First-principles data

With PBEsol on HSE06 geometries, we obtain for S on O's site in HfZrO4 (Pc) (polar orthorhombic phase, Hf and Zr in alternate (001) planes, charge +1, spin 1/2, on the O site with 2 Hf and 1 Zr at a mean 2.11 Å, about C1 symmetry, nucleus: Hf with 6 O at 2.03 to 2.25 Å and 1 S at 2.37 Å, 2.37 Å from the atom with the most spin) (remark: this charge is never the stable one) a net spin within the atom's Voronoi cell of -0.007 electrons.

With HSE06, we obtain for the complex formed by B substituting for C and a vacancy on the C sublattice (BC–VC) in zincblende silicon carbide (3C polytype, charge 0, spin 1/2, about Cs symmetry, nucleus: Si with 3 C at 1.87 to 1.92 Å, with the most spin) a net spin within the atom's Voronoi cell of 0.180 electrons, a s-orbital spin population in the atom's PAW sphere of 0.018 electrons, an integrated p spin density inside the atomic PAW sphere of 0.059 electrons and a d contribution to the site's PAW-sphere spin magnetisation of 0.007 electrons.

With DD-PBE0 on HSE06 geometries, we obtain for the complex formed by C substituting for O and S substituting for O (CO–SO) in monoclinic hafnium oxide (P2<sub>1</sub>/c, No. 14) (charge -1, spin 1/2, on the O site with 4 Hf at a mean 2.20 Å and the O site with 3 Hf at a mean 2.08 Å, about C1 symmetry, nucleus: Hf with 6 O at 2.10 to 2.23 Å, 1 C at 2.20 Å and 1 S at 3.02 Å, 2.2 Å from the atom with the most spin) (remark: this charge is never the stable one) a net spin within the atom's Voronoi cell of 0.002 electrons.

With HSE06, we obtain for the complex formed by a substitutional Pt atom and a substitutional Se atom (PtSi–SeSi) in c-silicon (charge +1, spin 1/2, about C1 symmetry, nucleus: Si with 1 Pt at 2.32 Å and 3 Si at 2.33 to 2.41 Å, 2.32 Å from the atom with the most spin) (remark: sensitive to the k-mesh) a net spin within the atom's Voronoi cell of 0.098 electrons, a s-orbital spin population in the atom's PAW sphere of 0.006 electrons, an integrated p spin density inside the atomic PAW sphere of 0.028 electrons and a d contribution to the site's PAW-sphere spin magnetisation of 0.003 electrons.

Calculations on Mn substituting for Sn (MnSn) in rutile tin dioxide (P4<sub>2</sub>/mnm, No. 136) (charge -1, spin 2, about C2h symmetry, nucleus: Sn with 6 O at 2.01 to 2.09 Å, 3.16 Å from the atom with the most spin, mean of 2 alike) with r²SCAN on HSE06 geometries yield a net spin within the atom's Voronoi cell of 0.005 electrons.

Calculations on the complex formed by Sc substituting for Zr and Ta substituting for Zr (ScZr–TaZr) in m-zirconia (charge +1, spin 1/2, about C1 symmetry, nucleus: Sc with 7 O at 2.06 to 2.27 Å, part of the defect, 2.14 Å from the atom with the most spin) with r²SCAN on HSE06 geometries yield a net spin within the atom's Voronoi cell of -0.013 electrons.

Calculations on the complex formed by Ge substituting for Al and Li substituting for Al (GeAl–LiAl) in w-aluminum nitride (charge +1, spin 1, about C1 symmetry, nucleus: Al with 4 N at 1.86 to 1.89 Å, 1.89 Å from the atom with the most spin) with PBEsol on HSE06 geometries (remark: the ground state is unsure) yield a net spin within the atom's Voronoi cell of 0.000 electrons.

With DD-PBE0 on HSE06 geometries, we obtain for Zn substituting for Si (ZnSi) in zincblende GeSi (F-43m, No. 216) (an ordered alloy, charge -1, spin 1/2, about Cs symmetry, nucleus: Ge with 4 Si at 2.40 to 2.41 Å, 3.89 Å from the atom with the most spin) (remark: probably depends on the cell's size) a net spin within the atom's Voronoi cell of 0.025 electrons.